Within DFT (r2SCAN), a monolayer of GeS isostructural with SnS (at -1% biaxial strain, relaxed from a polar start) (remark: not checked against measurements) is found to have an armchair 2D stress σ_ac (positive = tensile) of -0.37 N/m and a 2D stress σ along the zigzag direction (σ > 0 for tension) of -0.72 N/m.